First-principles data

Task: estimate the r²SCAN result for TaSiGe (P3112, No. 151) ([0001] axis strained uniaxially by -0.8%).
Answer: calculated band-gap energy 0.00 eV
In experiments on unstrained TaSiGe (phase not stated), the band gap is 0 eV (metallic, no gap).

Task: estimate the SevenNet-l3i5 (machine-learned potential) result for Sr2AsF (R-3m, No. 166).
Answer: lowest optical phonon frequency at Γ (imaginary shown as negative) -121.7 cm⁻¹